Calculated properties

Within MACE-MPA-0 (machine-learned potential), CdCoO2 (R-3m) (-1.2% biaxial strain in the (11-20) plane) is found to have an elastic strain energy of 2.732 meV per atom and a half-trace of the in-plane stress tensor (compression negative) of -3.088 GPa. ZrTiN2 (P-6m2) (+0.75% biaxial strain in the (0001) plane) was studied in PET-OMAD-S (machine-learned potential), where its elastic strain energy equals 2.019 meV per atom and its half-trace of the in-plane stress tensor (compression negative) equals 4.047 GPa. Within MACE-MPA-0 (machine-learned potential), Cr3Ge (Pm-3m) (-0.75% biaxial strain in the (111) plane) is found to have an elastic strain energy of 1.308 meV per atom and a half-trace of the in-plane stress tensor (compression negative) of -2.307 GPa. ordered Ta0.25Nb0.75Si0.75Ge0.25 (Pm) (-1.2% uniaxial strain along [001]) was studied in PET-MAD-S 1.6 (machine-learned potential) (remark: doubtful: it relaxed to a cell whose proportions differ from the given one's by over 8%), where its elastic strain energy equals 1.219 meV per atom and its uniaxial tensile stress (negative in compression) equals -1.678 GPa. ordered In0.5AlGa0.5S3 (R3) (+2.4% biaxial strain in the (11-20) plane) was studied in LDA, where its elastic strain energy equals 10.14 meV per atom and its half-trace of the in-plane stress tensor (compression negative) equals 3.769 GPa. ordered In0.5Ga0.5N (P-4m2) (-3% biaxial strain in the (001) plane) was studied in SevenNet-0 (machine-learned potential), where its elastic strain energy equals 14.05 meV per atom and its half-trace of the in-plane stress tensor (compression negative) equals -5.532 GPa. BiSbSe3 (Pnma) (-1% uniaxial strain along [010]) was studied in PET-OMat-S+D3(BJ) (machine-learned potential), where its elastic strain energy equals 0.420 meV per atom and its uniaxial tensile stress (negative in compression) equals -0.523 GPa. sodium bismuth disulfide (R-3m) (-0.5% biaxial strain in the (0001) plane) was studied in PBE+D3(BJ), where its elastic strain energy equals 0.392 meV per atom and its half-trace of the in-plane stress tensor (compression negative) equals -0.492 GPa.